Relaxed structures from a DFT study of SiH3(NMe2) adsorbed on bare TiC(100)

They can include metastable forms and reference structures, such as a clean host or a free molecule. Learned potentials proposed many of the starting structures, and made any amorphous part.

A slab (C54H9NSiTi52), relaxed in r2SCAN+rVV10 with the first 52 atoms held:
117
Lattice="11.0156 0 0 0 11.0156 0 0 0 28" pbc="T T F"
C 0 0 5
Ti 2.118 0.424 5
C 4.237 0.847 5
Ti 6.355 1.271 5
C 8.473 1.695 5
Ti 10.592 2.118 5
C 1.695 2.542 5
Ti 3.813 2.966 5
C 5.931 3.389 5
Ti 8.05 3.813 5
C 10.168 4.237 5
Ti 1.271 4.66 5
C 3.389 5.084 5
Ti 5.508 5.508 5
C 7.626 5.931 5
Ti 9.745 6.355 5
C 0.847 6.779 5
Ti 2.966 7.203 5
C 5.084 7.626 5
Ti 7.203 8.05 5
C 9.321 8.473 5
Ti 0.424 8.897 5
C 2.542 9.321 5
Ti 4.66 9.745 5
C 6.779 10.168 5
Ti 8.897 10.592 5
Ti 0 0 7.16
C 2.118 0.424 7.16
Ti 4.237 0.847 7.16
C 6.355 1.271 7.16
Ti 8.473 1.695 7.16
C 10.592 2.118 7.16
Ti 1.695 2.542 7.16
C 3.813 2.966 7.16
Ti 5.931 3.389 7.16
C 8.05 3.813 7.16
Ti 10.168 4.237 7.16
C 1.271 4.66 7.16
Ti 3.389 5.084 7.16
C 5.508 5.508 7.16
Ti 7.626 5.931 7.16
C 9.745 6.355 7.16
Ti 0.847 6.779 7.16
C 2.966 7.203 7.16
Ti 5.084 7.626 7.16
C 7.203 8.05 7.16
Ti 9.321 8.473 7.16
C 0.424 8.897 7.16
Ti 2.542 9.321 7.16
C 4.66 9.745 7.16
Ti 6.779 10.168 7.16
C 8.897 10.592 7.16
C -0.001 0.002 9.328
Ti 2.122 0.418 9.3
C 4.236 0.845 9.322
Ti 6.354 1.27 9.293
C 8.47 1.695 9.316
Ti 10.591 2.124 9.287
C 1.696 2.545 9.318
Ti 3.813 2.966 9.292
C 5.931 3.388 9.317
Ti 8.048 3.812 9.29
C 10.169 4.234 9.317
Ti 1.271 4.663 9.294
C 3.39 5.082 9.317
Ti 5.51 5.508 9.29
C 7.625 5.932 9.318
Ti 9.751 6.364 9.308
C 0.848 6.779 9.333
Ti 2.958 7.208 9.309
C 5.087 7.627 9.319
Ti 7.208 8.051 9.297
C 9.323 8.472 9.323
Ti 0.426 8.887 9.331
C 2.541 9.319 9.324
Ti 4.655 9.742 9.298
C 6.778 10.166 9.323
Ti 8.895 10.585 9.3
Ti 11.006 0.051 11.389
Ti 4.238 0.851 11.4
Ti 8.467 1.695 11.395
Ti 1.698 2.544 11.395
Ti 5.932 3.388 11.396
Ti 10.159 4.23 11.39
Ti 3.402 5.079 11.391
Ti 7.626 5.924 11.391
Ti 5.089 7.619 11.393
Ti 6.775 10.171 11.401
C 2.123 0.445 11.5
C 6.352 1.273 11.5
C 10.588 2.127 11.497
C 3.817 2.966 11.5
C 8.046 3.812 11.499
C 1.274 4.649 11.513
C 5.51 5.503 11.499
C 9.731 6.328 11.488
Ti 0.86 6.714 11.484
C 2.99 7.181 11.488
C 7.198 8.047 11.508
Ti 9.297 8.471 11.476
C 0.417 8.928 11.466
Ti 2.566 9.327 11.477
C 4.666 9.746 11.51
C 8.884 10.611 11.5
Si 0.435 8.841 13.316
H 9.836 8.518 13.355
H 2.049 9.162 13.356
N 0.77 7.164 13.877
H 9.758 6.603 14.116
H 2.857 7.425 14.116
H 0.177 10.132 14.054
H 10.94 5.33 14.459
H 2.255 5.796 14.461
C 10.729 6.4 14.558
C 2.039 6.865 14.559
H 10.705 6.645 15.627
H 1.966 7.102 15.627

A slab (C54H9NSiTi52), relaxed in r2SCAN+rVV10 with the first 52 atoms held:
117
Lattice="11.0156 0 0 0 11.0156 0 0 0 28" pbc="T T F"
C 0 0 5
Ti 2.118 0.424 5
C 4.237 0.847 5
Ti 6.355 1.271 5
C 8.473 1.695 5
Ti 10.592 2.118 5
C 1.695 2.542 5
Ti 3.813 2.966 5
C 5.931 3.389 5
Ti 8.05 3.813 5
C 10.168 4.237 5
Ti 1.271 4.66 5
C 3.389 5.084 5
Ti 5.508 5.508 5
C 7.626 5.931 5
Ti 9.745 6.355 5
C 0.847 6.779 5
Ti 2.966 7.203 5
C 5.084 7.626 5
Ti 7.203 8.05 5
C 9.321 8.473 5
Ti 0.424 8.897 5
C 2.542 9.321 5
Ti 4.66 9.745 5
C 6.779 10.168 5
Ti 8.897 10.592 5
Ti 0 0 7.16
C 2.118 0.424 7.16
Ti 4.237 0.847 7.16
C 6.355 1.271 7.16
Ti 8.473 1.695 7.16
C 10.592 2.118 7.16
Ti 1.695 2.542 7.16
C 3.813 2.966 7.16
Ti 5.931 3.389 7.16
C 8.05 3.813 7.16
Ti 10.168 4.237 7.16
C 1.271 4.66 7.16
Ti 3.389 5.084 7.16
C 5.508 5.508 7.16
Ti 7.626 5.931 7.16
C 9.745 6.355 7.16
Ti 0.847 6.779 7.16
C 2.966 7.203 7.16
Ti 5.084 7.626 7.16
C 7.203 8.05 7.16
Ti 9.321 8.473 7.16
C 0.424 8.897 7.16
Ti 2.542 9.321 7.16
C 4.66 9.745 7.16
Ti 6.779 10.168 7.16
C 8.897 10.592 7.16
C 0.002 -0.001 9.323
Ti 2.121 0.413 9.332
C 4.236 0.846 9.324
Ti 6.349 1.269 9.298
C 8.473 1.693 9.323
Ti 10.59 2.112 9.3
C 1.694 2.544 9.328
Ti 3.817 2.961 9.3
C 5.93 3.387 9.322
Ti 8.049 3.812 9.293
C 10.165 4.237 9.316
Ti 1.27 4.666 9.287
C 3.39 5.087 9.318
Ti 5.508 5.508 9.292
C 7.626 5.931 9.317
Ti 9.743 6.354 9.29
C 0.848 6.777 9.317
Ti 2.966 7.205 9.294
C 5.085 7.624 9.317
Ti 7.204 8.05 9.29
C 9.32 8.474 9.318
Ti 0.43 8.906 9.308
C 2.542 9.321 9.333
Ti 4.652 9.75 9.309
C 6.781 10.169 9.319
Ti 8.903 10.593 9.297
Ti 8.47 1.697 11.401
Ti 1.685 2.593 11.389
Ti 5.932 3.393 11.4
Ti 10.162 4.237 11.394
Ti 3.393 5.086 11.395
Ti 7.627 5.93 11.396
Ti 0.838 6.772 11.39
Ti 5.096 7.621 11.39
Ti 9.32 8.466 11.391
Ti 6.783 10.161 11.393
C 2.112 0.455 11.467
Ti 4.26 0.853 11.477
C 6.36 1.272 11.51
C 10.579 2.138 11.5
C 3.818 2.987 11.5
C 8.047 3.815 11.5
C 1.267 4.669 11.497
C 5.512 5.508 11.499
C 9.74 6.354 11.499
C 2.969 7.191 11.513
C 7.205 8.046 11.499
C 0.41 8.87 11.488
Ti 2.554 9.256 11.484
C 4.684 9.723 11.488
C 8.893 10.589 11.508
Ti 10.991 11.014 11.476
Si 2.129 0.367 13.317
H 0.513 0.047 13.357
H 3.744 0.688 13.357
N 2.461 9.705 13.879
H 1.873 1.658 14.057
H 0.432 9.15 14.119
H 4.548 9.962 14.119
H 1.61 7.874 14.462
H 3.942 8.334 14.463
C 1.402 8.944 14.561
C 3.729 9.403 14.561
H 1.378 9.19 15.629
H 3.659 9.641 15.629

A slab (C54H9NSiTi52), relaxed in r2SCAN+rVV10 with the first 52 atoms held:
117
Lattice="11.0156 0 0 0 11.0156 0 0 0 28" pbc="T T F"
C 0 0 5
Ti 2.118 0.424 5
C 4.237 0.847 5
Ti 6.355 1.271 5
C 8.473 1.695 5
Ti 10.592 2.118 5
C 1.695 2.542 5
Ti 3.813 2.966 5
C 5.931 3.389 5
Ti 8.05 3.813 5
C 10.168 4.237 5
Ti 1.271 4.66 5
C 3.389 5.084 5
Ti 5.508 5.508 5
C 7.626 5.931 5
Ti 9.745 6.355 5
C 0.847 6.779 5
Ti 2.966 7.203 5
C 5.084 7.626 5
Ti 7.203 8.05 5
C 9.321 8.473 5
Ti 0.424 8.897 5
C 2.542 9.321 5
Ti 4.66 9.745 5
C 6.779 10.168 5
Ti 8.897 10.592 5
Ti 0 0 7.16
C 2.118 0.424 7.16
Ti 4.237 0.847 7.16
C 6.355 1.271 7.16
Ti 8.473 1.695 7.16
C 10.592 2.118 7.16
Ti 1.695 2.542 7.16
C 3.813 2.966 7.16
Ti 5.931 3.389 7.16
C 8.05 3.813 7.16
Ti 10.168 4.237 7.16
C 1.271 4.66 7.16
Ti 3.389 5.084 7.16
C 5.508 5.508 7.16
Ti 7.626 5.931 7.16
C 9.745 6.355 7.16
Ti 0.847 6.779 7.16
C 2.966 7.203 7.16
Ti 5.084 7.626 7.16
C 7.203 8.05 7.16
Ti 9.321 8.473 7.16
C 0.424 8.897 7.16
Ti 2.542 9.321 7.16
C 4.66 9.745 7.16
Ti 6.779 10.168 7.16
C 8.897 10.592 7.16
Ti 2.119 0.422 9.293
C 4.237 0.846 9.322
Ti 6.355 1.268 9.295
C 8.472 1.697 9.318
Ti 10.592 2.12 9.291
C 1.694 2.542 9.321
Ti 3.813 2.965 9.295
C 5.931 3.389 9.32
Ti 8.05 3.812 9.291
C 10.169 4.236 9.319
Ti 1.27 4.66 9.293
C 3.389 5.084 9.321
Ti 5.507 5.508 9.292
C 7.627 5.933 9.321
Ti 9.742 6.367 9.301
C 0.846 6.78 9.322
Ti 2.966 7.203 9.292
C 5.083 7.626 9.321
Ti 7.214 8.058 9.307
C 9.321 8.474 9.326
Ti 0.413 8.894 9.303
C 2.542 9.321 9.32
Ti 4.663 9.745 9.297
C 6.78 10.167 9.32
Ti 8.896 10.58 9.306
C 0 11.014 9.321
Ti 0.002 0.005 11.388
Ti 4.234 0.848 11.398
Ti 8.475 1.696 11.389
Ti 1.694 2.542 11.398
Ti 5.931 3.388 11.397
Ti 10.167 4.239 11.393
Ti 3.389 5.083 11.397
Ti 7.623 5.925 11.386
Ti 0.85 6.776 11.392
Ti 5.082 7.622 11.392
Ti 2.541 9.319 11.394
Ti 6.775 10.174 11.42
C 2.119 0.424 11.505
C 6.354 1.276 11.507
C 10.593 2.119 11.505
C 3.812 2.965 11.504
C 8.05 3.814 11.503
C 1.271 4.66 11.505
C 5.507 5.507 11.503
C 9.746 6.345 11.506
C 2.965 7.199 11.504
C 7.196 8.042 11.508
Ti 9.319 8.474 11.509
C 0.434 8.895 11.511
C 4.655 9.743 11.506
C 8.901 10.61 11.49
H 6.906 10.133 13.561
N 9.178 8.631 13.924
H 9.688 10.683 14.033
H 0.044 9.559 14.127
H 9.007 6.539 14.227
H 6.64 7.76 14.286
Si 7.477 8.973 14.314
H 10.645 7.178 14.355
C 10.027 9.729 14.442
C 9.597 7.378 14.592
H 9.987 9.776 15.537
H 9.495 7.457 15.683
H 7.505 9.474 15.723

A slab (C54H9NSiTi52), relaxed in r2SCAN+rVV10 with the first 52 atoms held:
117
Lattice="11.0156 0 0 0 11.0156 0 0 0 28" pbc="T T F"
C 0 0 5
Ti 2.118 0.424 5
C 4.237 0.847 5
Ti 6.355 1.271 5
C 8.473 1.695 5
Ti 10.592 2.118 5
C 1.695 2.542 5
Ti 3.813 2.966 5
C 5.931 3.389 5
Ti 8.05 3.813 5
C 10.168 4.237 5
Ti 1.271 4.66 5
C 3.389 5.084 5
Ti 5.508 5.508 5
C 7.626 5.931 5
Ti 9.745 6.355 5
C 0.847 6.779 5
Ti 2.966 7.203 5
C 5.084 7.626 5
Ti 7.203 8.05 5
C 9.321 8.473 5
Ti 0.424 8.897 5
C 2.542 9.321 5
Ti 4.66 9.745 5
C 6.779 10.168 5
Ti 8.897 10.592 5
Ti 0 0 7.16
C 2.118 0.424 7.16
Ti 4.237 0.847 7.16
C 6.355 1.271 7.16
Ti 8.473 1.695 7.16
C 10.592 2.118 7.16
Ti 1.695 2.542 7.16
C 3.813 2.966 7.16
Ti 5.931 3.389 7.16
C 8.05 3.813 7.16
Ti 10.168 4.237 7.16
C 1.271 4.66 7.16
Ti 3.389 5.084 7.16
C 5.508 5.508 7.16
Ti 7.626 5.931 7.16
C 9.745 6.355 7.16
Ti 0.847 6.779 7.16
C 2.966 7.203 7.16
Ti 5.084 7.626 7.16
C 7.203 8.05 7.16
Ti 9.321 8.473 7.16
C 0.424 8.897 7.16
Ti 2.542 9.321 7.16
C 4.66 9.745 7.16
Ti 6.779 10.168 7.16
C 8.897 10.592 7.16
C 11.01 0 9.333
Ti 2.124 0.428 9.285
C 4.233 0.849 9.319
Ti 6.351 1.275 9.294
C 8.474 1.694 9.334
Ti 10.594 2.124 9.294
C 1.696 2.544 9.316
Ti 3.81 2.967 9.291
C 5.931 3.39 9.318
Ti 8.051 3.814 9.282
C 10.171 4.241 9.318
Ti 1.274 4.66 9.289
C 3.39 5.084 9.315
Ti 5.504 5.501 9.289
C 7.629 5.931 9.329
Ti 9.751 6.357 9.295
C 0.85 6.777 9.317
Ti 2.961 7.199 9.283
C 5.083 7.627 9.325
Ti 7.209 8.05 9.314
Ti 0.423 8.896 9.298
C 2.543 9.323 9.315
Ti 4.652 9.748 9.288
C 6.785 10.166 9.342
Ti 8.892 10.581 9.309
C 9.314 8.477 9.355
Ti 0.048 0.022 11.381
Ti 4.221 0.862 11.396
Ti 8.473 1.749 11.387
Ti 1.697 2.551 11.393
Ti 5.923 3.393 11.391
Ti 10.181 4.24 11.391
Ti 3.389 5.079 11.393
Ti 7.632 5.885 11.376
Ti 0.868 6.767 11.388
Ti 5.036 7.614 11.372
Ti 2.543 9.322 11.384
Ti 6.7 10.213 11.414
C 2.117 0.429 11.505
C 6.337 1.295 11.504
C 10.607 2.136 11.49
C 3.81 2.971 11.499
C 8.054 3.818 11.499
C 1.279 4.66 11.498
C 5.5 5.501 11.498
C 9.765 6.342 11.518
C 2.968 7.202 11.495
C 7.195 8.04 11.535
Ti 9.395 8.42 11.483
C 0.452 8.887 11.487
C 4.645 9.755 11.507
C 8.924 10.632 11.619
H 6.945 7.664 12.56
Si 8.534 10.369 13.371
H 7.022 10.147 13.5
N 9.239 8.831 13.903
H 0.168 9.673 14.014
H 8.864 0.443 14.337
H 7.373 7.949 14.395
H 0.063 7.992 14.508
C 10.559 8.953 14.543
H 8.788 6.889 14.58
C 8.417 7.912 14.701
H 10.454 9.265 15.59
H 8.458 8.174 15.765

A slab (C54H9NSiTi52), relaxed in rev-vdW-DF2 with the first 52 atoms held:
117
Lattice="11.0101 0 0 0 11.0101 0 0 0 27.986" pbc="T T F"
C 0 0 4.998
Ti 2.117 0.424 4.998
C 4.235 0.847 4.998
Ti 6.352 1.27 4.998
C 8.469 1.694 4.998
Ti 10.587 2.117 4.998
C 1.694 2.541 4.998
Ti 3.811 2.965 4.998
C 5.928 3.387 4.998
Ti 8.046 3.811 4.998
C 10.163 4.235 4.998
Ti 1.27 4.658 4.998
C 3.387 5.082 4.998
Ti 5.505 5.505 4.998
C 7.622 5.928 4.998
Ti 9.74 6.352 4.998
C 0.847 6.776 4.998
Ti 2.965 7.199 4.998
C 5.082 7.622 4.998
Ti 7.199 8.046 4.998
C 9.316 8.469 4.998
Ti 0.424 8.893 4.998
C 2.541 9.316 4.998
Ti 4.658 9.74 4.998
C 6.776 10.163 4.998
Ti 8.893 10.587 4.998
Ti 0 0 7.156
C 2.117 0.424 7.156
Ti 4.235 0.847 7.156
C 6.352 1.27 7.156
Ti 8.469 1.694 7.156
C 10.587 2.117 7.156
Ti 1.694 2.541 7.156
C 3.811 2.965 7.156
Ti 5.928 3.387 7.156
C 8.046 3.811 7.156
Ti 10.163 4.235 7.156
C 1.27 4.658 7.156
Ti 3.387 5.082 7.156
C 5.505 5.505 7.156
Ti 7.622 5.928 7.156
C 9.74 6.352 7.156
Ti 0.847 6.776 7.156
C 2.965 7.199 7.156
Ti 5.082 7.622 7.156
C 7.199 8.046 7.156
Ti 9.316 8.469 7.156
C 0.424 8.893 7.156
Ti 2.541 9.316 7.156
C 4.658 9.74 7.156
Ti 6.776 10.163 7.156
C 8.893 10.587 7.156
C -0.001 0.002 9.319
Ti 2.121 0.419 9.292
C 4.234 0.845 9.315
Ti 6.351 1.269 9.287
C 8.466 1.694 9.31
Ti 10.585 2.123 9.281
C 1.695 2.543 9.311
Ti 3.811 2.964 9.286
C 5.928 3.387 9.311
Ti 8.044 3.81 9.284
C 10.164 4.233 9.31
Ti 1.271 4.661 9.288
C 3.389 5.08 9.31
Ti 5.507 5.505 9.283
C 7.622 5.929 9.311
Ti 9.746 6.36 9.3
C 0.847 6.775 9.326
Ti 2.957 7.204 9.301
C 5.083 7.623 9.312
Ti 7.205 8.047 9.29
C 9.317 8.468 9.317
Ti 0.426 8.883 9.324
C 2.54 9.315 9.317
Ti 4.652 9.738 9.291
C 6.775 10.161 9.316
Ti 8.89 10.58 9.292
Ti 11.001 0.048 11.38
Ti 4.236 0.849 11.393
Ti 8.464 1.695 11.386
Ti 1.697 2.542 11.387
Ti 5.929 3.386 11.388
Ti 10.155 4.229 11.382
Ti 3.398 5.076 11.382
Ti 7.622 5.922 11.383
Ti 5.086 7.616 11.385
Ti 6.773 10.165 11.393
C 2.121 0.443 11.502
C 6.35 1.272 11.5
C 10.582 2.127 11.497
C 3.815 2.963 11.5
C 8.042 3.81 11.499
C 1.274 4.645 11.512
C 5.508 5.501 11.5
C 9.727 6.326 11.49
Ti 0.858 6.717 11.472
C 2.988 7.177 11.49
C 7.194 8.042 11.508
Ti 9.296 8.467 11.465
C 0.417 8.923 11.461
Ti 2.561 9.321 11.466
C 4.665 9.741 11.51
C 8.881 10.606 11.502
Si 0.434 8.836 13.322
H 9.819 8.511 13.354
H 2.06 9.157 13.354
N 0.772 7.143 13.878
H 9.742 6.593 14.114
H 2.867 7.416 14.114
H 0.177 10.127 14.078
H 10.925 5.302 14.459
H 2.269 5.771 14.46
C 10.719 6.381 14.559
C 2.046 6.847 14.56
H 10.693 6.627 15.637
H 1.976 7.085 15.637

A slab (C54H9NSiTi52), relaxed in vdW-DF2 with the first 52 atoms held:
117
Lattice="11.2415 0 0 0 11.2415 0 0 0 28.574" pbc="T T F"
C 0 0 5.103
Ti 2.161 0.433 5.103
C 4.324 0.864 5.103
Ti 6.485 1.297 5.103
C 8.647 1.73 5.103
Ti 10.809 2.161 5.103
C 1.73 2.594 5.103
Ti 3.891 3.027 5.103
C 6.053 3.459 5.103
Ti 8.215 3.891 5.103
C 10.376 4.324 5.103
Ti 1.297 4.755 5.103
C 3.459 5.188 5.103
Ti 5.621 5.621 5.103
C 7.782 6.053 5.103
Ti 9.945 6.485 5.103
C 0.864 6.918 5.103
Ti 3.027 7.351 5.103
C 5.188 7.782 5.103
Ti 7.351 8.215 5.103
C 9.512 8.647 5.103
Ti 0.433 9.079 5.103
C 2.594 9.512 5.103
Ti 4.755 9.945 5.103
C 6.918 10.376 5.103
Ti 9.079 10.809 5.103
Ti 0 0 7.307
C 2.161 0.433 7.307
Ti 4.324 0.864 7.307
C 6.485 1.297 7.307
Ti 8.647 1.73 7.307
C 10.809 2.161 7.307
Ti 1.73 2.594 7.307
C 3.891 3.027 7.307
Ti 6.053 3.459 7.307
C 8.215 3.891 7.307
Ti 10.376 4.324 7.307
C 1.297 4.755 7.307
Ti 3.459 5.188 7.307
C 5.621 5.621 7.307
Ti 7.782 6.053 7.307
C 9.945 6.485 7.307
Ti 0.864 6.918 7.307
C 3.027 7.351 7.307
Ti 5.188 7.782 7.307
C 7.351 8.215 7.307
Ti 9.512 8.647 7.307
C 0.433 9.079 7.307
Ti 2.594 9.512 7.307
C 4.755 9.945 7.307
Ti 6.918 10.376 7.307
C 9.079 10.809 7.307
C -0.001 0.001 9.518
Ti 2.168 0.424 9.486
C 4.323 0.862 9.512
Ti 6.484 1.296 9.477
C 8.643 1.73 9.504
Ti 10.807 2.17 9.468
C 1.731 2.598 9.506
Ti 3.892 3.027 9.476
C 6.054 3.458 9.506
Ti 8.212 3.889 9.473
C 10.378 4.32 9.505
Ti 1.298 4.759 9.476
C 3.461 5.185 9.505
Ti 5.623 5.621 9.473
C 7.782 6.054 9.508
Ti 9.953 6.498 9.501
C 0.865 6.919 9.529
Ti 3.016 7.358 9.502
C 5.191 7.784 9.51
Ti 7.359 8.216 9.483
C 9.514 8.645 9.517
Ti 0.436 9.065 9.541
C 2.593 9.51 9.518
Ti 4.748 9.941 9.483
C 6.917 10.374 9.514
Ti 9.076 10.799 9.486
Ti 11.229 0.065 11.598
Ti 4.325 0.871 11.622
Ti 8.638 1.729 11.614
Ti 1.735 2.597 11.615
Ti 6.055 3.456 11.617
Ti 10.363 4.312 11.608
Ti 3.478 5.18 11.609
Ti 7.782 6.042 11.613
Ti 5.195 7.772 11.615
Ti 6.912 10.381 11.623
C 2.168 0.459 11.725
C 6.482 1.3 11.726
C 10.804 2.171 11.721
C 3.897 3.027 11.725
C 8.21 3.888 11.725
C 1.301 4.743 11.74
C 5.625 5.615 11.725
C 9.929 6.45 11.713
Ti 0.883 6.827 11.719
C 3.058 7.322 11.713
C 7.348 8.213 11.739
Ti 9.478 8.646 11.722
C 0.424 9.121 11.735
Ti 2.627 9.523 11.722
C 4.76 9.947 11.74
C 9.062 10.833 11.726
H 10.059 8.685 13.608
Si 0.448 9.002 13.613
H 2.074 9.336 13.608
N 0.79 7.296 14.169
H 9.989 6.713 14.422
H 2.899 7.546 14.421
H 0.21 10.195 14.487
H 11.18 5.473 14.846
H 2.28 5.942 14.843
C 10.954 6.543 14.886
C 2.075 7.017 14.885
H 10.907 6.845 15.94
H 2.002 7.311 15.94

A slab (C54H9NSiTi52), relaxed in rev-vdW-DF2 with the first 52 atoms held:
117
Lattice="11.0101 0 0 0 11.0101 0 0 0 27.986" pbc="T T F"
C 0 0 4.998
Ti 2.117 0.424 4.998
C 4.235 0.847 4.998
Ti 6.352 1.27 4.998
C 8.469 1.694 4.998
Ti 10.587 2.117 4.998
C 1.694 2.541 4.998
Ti 3.811 2.965 4.998
C 5.928 3.387 4.998
Ti 8.046 3.811 4.998
C 10.163 4.235 4.998
Ti 1.27 4.658 4.998
C 3.387 5.082 4.998
Ti 5.505 5.505 4.998
C 7.622 5.928 4.998
Ti 9.74 6.352 4.998
C 0.847 6.776 4.998
Ti 2.965 7.199 4.998
C 5.082 7.622 4.998
Ti 7.199 8.046 4.998
C 9.316 8.469 4.998
Ti 0.424 8.893 4.998
C 2.541 9.316 4.998
Ti 4.658 9.74 4.998
C 6.776 10.163 4.998
Ti 8.893 10.587 4.998
Ti 0 0 7.156
C 2.117 0.424 7.156
Ti 4.235 0.847 7.156
C 6.352 1.27 7.156
Ti 8.469 1.694 7.156
C 10.587 2.117 7.156
Ti 1.694 2.541 7.156
C 3.811 2.965 7.156
Ti 5.928 3.387 7.156
C 8.046 3.811 7.156
Ti 10.163 4.235 7.156
C 1.27 4.658 7.156
Ti 3.387 5.082 7.156
C 5.505 5.505 7.156
Ti 7.622 5.928 7.156
C 9.74 6.352 7.156
Ti 0.847 6.776 7.156
C 2.965 7.199 7.156
Ti 5.082 7.622 7.156
C 7.199 8.046 7.156
Ti 9.316 8.469 7.156
C 0.424 8.893 7.156
Ti 2.541 9.316 7.156
C 4.658 9.74 7.156
Ti 6.776 10.163 7.156
C 8.893 10.587 7.156
C -0.001 0 9.324
Ti 2.12 0.429 9.285
C 4.234 0.847 9.31
Ti 6.349 1.27 9.282
C 8.466 1.692 9.309
Ti 10.585 2.118 9.276
C 1.694 2.541 9.312
Ti 3.813 2.963 9.283
C 5.926 3.387 9.31
Ti 8.04 3.817 9.294
C 10.159 4.238 9.325
Ti 1.276 4.651 9.284
C 3.391 5.079 9.311
Ti 5.508 5.502 9.287
C 7.624 5.929 9.328
Ti 9.723 6.354 9.305
C 0.842 6.776 9.337
Ti 2.974 7.197 9.281
C 5.081 7.62 9.312
Ti 7.195 8.036 9.294
C 9.319 8.466 9.331
Ti 0.423 8.897 9.302
C 2.54 9.316 9.321
Ti 4.663 9.743 9.279
C 6.771 10.166 9.31
Ti 8.886 10.593 9.282
Ti 11.003 0.047 11.378
Ti 4.233 0.85 11.386
Ti 8.458 1.696 11.379
Ti 1.701 2.538 11.385
Ti 5.919 3.375 11.382
Ti 10.169 4.191 11.376
Ti 3.396 5.071 11.386
Ti 0.902 6.733 11.372
Ti 5.073 7.625 11.378
Ti 9.255 8.526 11.4
Ti 2.582 9.326 11.374
Ti 6.761 10.173 11.38
C 2.124 0.434 11.496
C 6.343 1.272 11.498
C 10.584 2.119 11.503
C 3.811 2.96 11.498
C 8.03 3.786 11.489
C 1.282 4.643 11.492
C 5.491 5.496 11.514
Ti 7.558 5.904 11.469
C 2.972 7.189 11.502
C 7.17 8.065 11.494
C 4.654 9.742 11.496
C 8.877 10.603 11.502
C 9.756 6.327 11.609
C 0.432 8.904 11.559
H 0.68 9.098 12.645
Si 9.457 6.72 13.369
H 9.3 8.251 13.496
N 7.887 6.049 13.868
H 8.692 4.092 14.097
H 6.912 7.918 14.067
H 10.531 6.351 14.354
H 6.977 4.25 14.516
H 5.927 6.494 14.504
C 7.956 4.756 14.573
C 6.936 6.937 14.558
H 8.221 4.9 15.637
H 7.207 7.063 15.623

A slab (C54H9NSiTi52), relaxed in vdW-DF2 with the first 52 atoms held:
117
Lattice="11.2415 0 0 0 11.2415 0 0 0 28.574" pbc="T T F"
C 0 0 5.103
Ti 2.161 0.433 5.103
C 4.324 0.864 5.103
Ti 6.485 1.297 5.103
C 8.647 1.73 5.103
Ti 10.809 2.161 5.103
C 1.73 2.594 5.103
Ti 3.891 3.027 5.103
C 6.053 3.459 5.103
Ti 8.215 3.891 5.103
C 10.376 4.324 5.103
Ti 1.297 4.755 5.103
C 3.459 5.188 5.103
Ti 5.621 5.621 5.103
C 7.782 6.053 5.103
Ti 9.945 6.485 5.103
C 0.864 6.918 5.103
Ti 3.027 7.351 5.103
C 5.188 7.782 5.103
Ti 7.351 8.215 5.103
C 9.512 8.647 5.103
Ti 0.433 9.079 5.103
C 2.594 9.512 5.103
Ti 4.755 9.945 5.103
C 6.918 10.376 5.103
Ti 9.079 10.809 5.103
Ti 0 0 7.307
C 2.161 0.433 7.307
Ti 4.324 0.864 7.307
C 6.485 1.297 7.307
Ti 8.647 1.73 7.307
C 10.809 2.161 7.307
Ti 1.73 2.594 7.307
C 3.891 3.027 7.307
Ti 6.053 3.459 7.307
C 8.215 3.891 7.307
Ti 10.376 4.324 7.307
C 1.297 4.755 7.307
Ti 3.459 5.188 7.307
C 5.621 5.621 7.307
Ti 7.782 6.053 7.307
C 9.945 6.485 7.307
Ti 0.864 6.918 7.307
C 3.027 7.351 7.307
Ti 5.188 7.782 7.307
C 7.351 8.215 7.307
Ti 9.512 8.647 7.307
C 0.433 9.079 7.307
Ti 2.594 9.512 7.307
C 4.755 9.945 7.307
Ti 6.918 10.376 7.307
C 9.079 10.809 7.307
C 11.24 0.002 9.523
Ti 2.166 0.44 9.476
C 4.323 0.866 9.504
Ti 6.482 1.297 9.47
C 8.645 1.726 9.505
Ti 10.807 2.162 9.463
C 1.73 2.595 9.507
Ti 3.894 3.026 9.472
C 6.05 3.458 9.505
Ti 8.208 3.899 9.49
C 10.372 4.329 9.526
Ti 1.304 4.747 9.475
C 3.465 5.186 9.506
Ti 5.624 5.617 9.475
C 7.787 6.053 9.53
Ti 9.924 6.489 9.493
C 0.859 6.918 9.539
Ti 3.041 7.348 9.47
C 5.188 7.779 9.509
Ti 7.346 8.2 9.492
C 9.515 8.641 9.54
Ti 0.431 9.081 9.499
C 2.593 9.512 9.518
Ti 4.762 9.95 9.466
C 6.911 10.381 9.505
Ti 9.071 10.817 9.473
Ti 11.235 0.059 11.607
Ti 4.321 0.871 11.614
Ti 8.631 1.731 11.608
Ti 1.742 2.593 11.614
Ti 6.042 3.439 11.609
Ti 10.387 4.272 11.605
Ti 3.473 5.176 11.614
Ti 0.934 6.865 11.6
Ti 5.178 7.788 11.606
Ti 9.437 8.719 11.642
Ti 2.645 9.528 11.601
Ti 6.896 10.39 11.607
C 2.169 0.446 11.721
C 6.475 1.298 11.726
C 10.807 2.165 11.736
C 3.892 3.023 11.725
C 8.197 3.861 11.71
C 1.315 4.742 11.714
C 5.612 5.611 11.745
Ti 7.701 6.017 11.717
C 3.035 7.339 11.729
C 7.318 8.239 11.719
C 4.749 9.947 11.723
C 9.061 10.822 11.729
C 0.444 9.1 11.802
C 9.969 6.45 11.911
H 0.677 9.173 12.892
Si 9.671 6.841 13.676
H 9.509 8.353 13.809
N 8.086 6.166 14.185
H 8.871 4.189 14.412
H 7.095 8.034 14.427
H 10.727 6.473 14.664
H 7.175 4.365 14.856
C 8.153 4.852 14.895
H 6.14 6.616 14.893
C 7.139 7.063 14.913
H 8.438 4.99 15.945
H 7.442 7.193 15.96
